formula, case, theory, remark, initial-state ΔBE(O 1s) vs. the O mean in the defect-free film [eV], initial-state O 1s core-level binding energy shift relative to the same atom in the defect-free structure [eV]
amorphous In-Zn oxide (In:Zn = 1:5), "O atom (bonded to 2 In and 2 Zn; 3.66 Å from the defect) at interstitial H (charge -1; as a hydroxyl; nearest metals Zn at 2.3 Å, Zn at 2.3 Å, Zn at 2.6 Å, In at 2.6 Å and In at 2.6 Å)", DFT (r2SCAN), "not checked against measurements; a learned potential made the glass; metals trap two of the electrons, and in HSE06 such forms are almost never as stable as charge +1; without the cell's charged background, about 0.2 eV higher per unit of positive charge; with the core hole its sign may differ", -0.24, 0.09